Calculated properties

## TiHf2NbSi4 [Pmmm]
PBEsol results
electronic density of states near the Fermi level (within about 0.2 eV): 0.513 states/eV per atom

## TiTa2Si6 [C222], -1% uniaxial strain along [010]
LDA results
electronic density of states near the Fermi level (within about 0.2 eV): 0.225 states/eV per atom
strain energy per atom: 1.639 meV/atom
axial stress under uniaxial loading (tensile positive): -3.912 GPa

## LiNiGa2 [Fm-3m]
PBEsol results
electronic density of states near the Fermi level (within about 0.2 eV): 0.242 states/eV per atom
mean carrier speed at the Fermi energy: 9.721 10⁵ m/s

## PdPt2NiSi4 [Pm], at 2 GPa
PBEsol results
electronic density of states near the Fermi level (within about 0.2 eV): 0.265 states/eV per atom

## ordered Ta0.5Nb0.5Ru3 [P4/mmm], +1.5% biaxial strain in the (100) plane, other dimensions held
PBEsol results
electronic density of states near the Fermi level (within about 0.2 eV): 1.191 states/eV per atom
strain energy per atom: 12.20 meV/atom
direction-averaged in-plane stress σip (positive for tension): 9.103 GPa

## CdMgSeTe [P4/mmm]
PBE results
electronic density of states near the Fermi level (within about 0.2 eV): 0.144 states/eV per atom
mean carrier speed at the Fermi energy: 4.910 10⁵ m/s

## CoPdBr4, sheet
PBEsol results
electronic density of states near the Fermi level (within about 0.2 eV): 1.410 states/eV per atom
spin polarisation in the vicinity of the Fermi level: -34.08 %
largest atomic spin magnetic moment: 2.346 Bohr magnetons

## MnP-type PtGe [Pnma], +1% biaxial strain in the (001) plane
LDA results
electronic density of states near the Fermi level (within about 0.2 eV): 0.253 states/eV per atom

## Li2RhGa [F-43m]
r2SCAN results
electronic density of states near the Fermi level (within about 0.2 eV): 0.314 states/eV per atom
mean carrier speed at the Fermi energy: 8.204 10⁵ m/s

## TiZrCN [R3m]
rev-vdW-DF2 results
electronic density of states near the Fermi level (within about 0.2 eV): 0.311 states/eV per atom
mean carrier speed at the Fermi energy: 6.505 10⁵ m/s

## ordered CrSe0.5Te0.5 [P4mm]
MS2 results
electronic density of states near the Fermi level (within about 0.2 eV): 0.431 states/eV per atom
mean carrier speed at the Fermi energy: 2.970 10⁵ m/s
spin polarisation in the vicinity of the Fermi level: 29.69 %
largest atomic spin magnetic moment: 0.267 Bohr magnetons

## Fe2Pt3Ni3 [Cmmm], at 20 GPa
r2SCAN results
electronic density of states near the Fermi level (within about 0.2 eV): 0.563 states/eV per atom
spin polarisation in the vicinity of the Fermi level: -54.20 %
largest atomic spin magnetic moment: 3.308 Bohr magnetons

## B2 NiAl [Pm-3m], -2% uniaxial strain along [111]
LDA results
electronic density of states near the Fermi level (within about 0.2 eV): 0.391 states/eV per atom
mean carrier speed at the Fermi energy: 7.306 10⁵ m/s
strain energy per atom: 5.447 meV/atom
axial stress under uniaxial loading (tensile positive): -7.903 GPa

## Al2NI [P-6m2], on the lattice of Ga2NI
SCAN results
electronic density of states near the Fermi level (within about 0.2 eV): 0.169 states/eV per atom

## TaNiIn2 [I4/mmm]
PBE results
electronic density of states near the Fermi level (within about 0.2 eV): 1.352 states/eV per atom
mean carrier speed at the Fermi energy: 2.034 10⁵ m/s

## CuCl2 (cupric chloride), sheet, +2% biaxial strain in its plane
PBE results
remark: doubtful
electronic density of states near the Fermi level (within about 0.2 eV): 1.105 states/eV per atom

## alpha-tin [Fd-3m], -1% biaxial strain in the (001) plane
LAK results
electronic density of states near the Fermi level (within about 0.2 eV): 0.032 states/eV per atom
strain energy per atom: 1.437 meV/atom
direction-averaged in-plane stress σip (positive for tension): -0.631 GPa

## SbBN2 [R3m]
r2SCAN results
electronic density of states near the Fermi level (within about 0.2 eV): 0.218 states/eV per atom
mean carrier speed at the Fermi energy: 5.144 10⁵ m/s

## hafnium indium carbide MAX phase [P63/mmc], +1.2% uniaxial strain along [1-100]
LDA results
electronic density of states near the Fermi level (within about 0.2 eV): 0.250 states/eV per atom

## HfN [Fm-3m], on the lattice of TiN
WC results
electronic density of states near the Fermi level (within about 0.2 eV): 0.246 states/eV per atom
mean carrier speed at the Fermi energy: 12.80 10⁵ m/s

## Ga2Bi2Te3 [R-3m]
PBE+D3(BJ) results
electronic density of states near the Fermi level (within about 0.2 eV): 0.458 states/eV per atom

## Ti4C3N [R-3m], +1.5% biaxial strain in the (0001) plane, other dimensions held
AM05 results
electronic density of states near the Fermi level (within about 0.2 eV): 0.202 states/eV per atom
strain energy per atom: 8.825 meV/atom
direction-averaged in-plane stress σip (positive for tension): 9.608 GPa

## Fe5Co2 [Fmmm], +1.2% biaxial strain in the (001) plane
PBE results
electronic density of states near the Fermi level (within about 0.2 eV): 0.813 states/eV per atom
spin polarisation in the vicinity of the Fermi level: -19.63 %
largest atomic spin magnetic moment: 2.666 Bohr magnetons
strain energy per atom: 3.166 meV/atom
direction-averaged in-plane stress σip (positive for tension): 3.719 GPa

## Hf4C3N [R-3m]
PBE results
electronic density of states near the Fermi level (within about 0.2 eV): 0.146 states/eV per atom

## CoNi2Cu3 [Pmmm], -3% uniaxial strain along [010], other dimensions held
LDA (VWN) results
electronic density of states near the Fermi level (within about 0.2 eV): 0.835 states/eV per atom
spin polarisation in the vicinity of the Fermi level: -55.30 %
largest atomic spin magnetic moment: 1.676 Bohr magnetons

## TiNbCN [P4/mmm]
PBEsol results
electronic density of states near the Fermi level (within about 0.2 eV): 0.364 states/eV per atom
mean carrier speed at the Fermi energy: 7.493 10⁵ m/s

## ZrTa3Si4 [Pmm2]
PBE results
electronic density of states near the Fermi level (within about 0.2 eV): 0.460 states/eV per atom

## ordered Ta0.5Nb0.5Al3 [C2/m], at 8 GPa
PBE results
electronic density of states near the Fermi level (within about 0.2 eV): 0.125 states/eV per atom

## antiperovskite La3AlC
LDA+SOC results
electronic density of states near the Fermi level (within about 0.2 eV): 0.809 states/eV per atom

## MnFeCo6 [P4/mmm]
WC results
electronic density of states near the Fermi level (within about 0.2 eV): 1.678 states/eV per atom
spin polarisation in the vicinity of the Fermi level: 36.91 %
largest atomic spin magnetic moment: 2.349 Bohr magnetons

## LiDy4ReCd2 [R-3m]
PBEsol results
remark: doubtful
electronic density of states near the Fermi level (within about 0.2 eV): 3.505 states/eV per atom

## ordered Zr0.5Ti0.5N [R-3m], -2.4% uniaxial strain along [11-20]
PBEsol results
electronic density of states near the Fermi level (within about 0.2 eV): 0.387 states/eV per atom